Crystal	Symmetry	Functional	Remark	Result
Hg2Ge2P3Sb	C2, monoclinic	PBEsol	-	bulk modulus 66 GPa
Zr-Co compound Zr2Co	I4/mmm, tetragonal	PET-OMat-S (machine-learned potential)	without LO-TO splitting	top optical phonon 208 cm⁻¹
Cs2Rb2AuBr3	Cmmm	rMS-RPBEl	-	volume 52.6 Å³ per atom
GaAl3N3Bi	P3m1, trigonal	r²SCAN+rVV10	-	density of states within about 0.2 eV of the Fermi level 0.142 states/eV per atom